First-principles data

formula & system & theory & remark & E$_{th}$ (thermochemical, 0 K) [eV] \\
\hline
the gas-phase dissociative ionization e⁻ + BrCN → CN + Br⁺ + 2 e⁻ & parent molecule: cyanogen bromide & ωB97M-V//ωB97X-D3(BJ) & - & 15.66 \\
reaction Ru(CO)$_2$(NH$_3$)(g) + e⁻ → Ru(CO)(NH$_3$)(g) + CO⁺(g) + 2e⁻ & - & CCSD(T)//ωB97X-D3(BJ) & not checked against measurements & 16.12 \\
Si(SH)$_3$⁺ + SH⁻ channel in the electron-impact ion-pair dissociation of gas-phase Si(SH)$_4$ & - & B2GP-PLYP-D3(BJ)//ωB97X-D3(BJ) & not checked against measurements & 8.10 \\
dissociative electron ionisation of an isolated TiF$_2$Cl molecule into TiFCl⁺, atomic fluorine and 2 outgoing electrons & - & r2SCAN-D4//ωB97X-D3(BJ) & not checked against measurements; an electronic state is unsure & 14.27 \\
gas-phase ion-pair formation e⁻ + P(OEt)3 → P(OEt)2⁺ + OEt⁻ + e⁻ & - & PBE0-D3(BJ)//ωB97X-D3(BJ) & not checked against measurements & 8.56 \\
gas-phase ion-pair formation e⁻ + PH2(iPr) → PH2⁻ + iPr⁺ + e⁻ & - & PBE0-D3(BJ)//ωB97X-D3(BJ) & not checked against measurements & 8.93 \\
the gas-phase dissociative electron attachment e⁻ + CoOF → CoF⁻ + O & - & CCSD(T)//ωB97X-D3(BJ) & not checked against measurements; some of this molecule's thresholds have a large triples correction & 3.14 \\
gas-phase dipolar dissociation e⁻ + Mo(C$_4$H$_6$)(CO)$_3$ → Mo(C$_4$H$_6$)(CO)$_2$⁻ + CO⁺ + e⁻ & ligand: butadiene & r2SCAN-D4//ωB97X-D3(BJ) & not checked against measurements & 14.44 \\
gas-phase negative ion formation via e⁻ + SiF$_2$BrI → SiFBrI + F⁻ & - & B2GP-PLYP-D3(BJ)//ωB97X-D3(BJ) & not checked against measurements & 3.10 \\
reaction GeHBr$_3$(g) + e⁻ → GeBr$_3$⁻(g) + H(g) & - & CCSD(T)//ωB97X-D3(BJ) & not checked against measurements & -0.63 \\
gas-phase dissociative electron attachment e⁻ + InCl(NMe2) → In(NMe2)⁻ + Cl & - & CCSD(T)//ωB97X-D3(BJ) & not checked against measurements & 2.18 \\
gas-phase dipolar dissociation e⁻ + Mo(CO)(NH$_3$) → Mo(CO)⁻ + NH$_3$⁺ + e⁻ & - & CCSD(T)//ωB97X-D3(BJ) & not checked against measurements; a ground state's spin is unsure & 10.29 \\
the gas-phase dissociative electron attachment e⁻ + SiF3(hfac) → SiF3⁻ + hfac & hfac: hexafluoroacetylacetonato & B2GP-PLYP-D3(BJ)//ωB97X-D3(BJ) & not checked against measurements & 2.45 \\
the gas-phase dissociative electron attachment e⁻ + Zn(SiCl3)Cl → ZnCl⁻ + SiCl3 & - & ωB97M-V//ωB97X-D3(BJ) & not checked against measurements & 0.95 \\
gas-phase reaction e + N$_2$H → NH + N⁺ + 2e & parent molecule: diazenyl radical & CCSD(T)//ωB97X-D3(BJ) & not checked against measurements; the neutral has a lower form & 20.34 \\
dissociative (e,2e) reaction of gas-phase OsI4 leading to neutral OsI3 and the I⁺ ion & - & B2GP-PLYP-D3(BJ)//ωB97X-D3(BJ) & not checked against measurements; includes a large, rough spin-orbit shift & 12.91 \\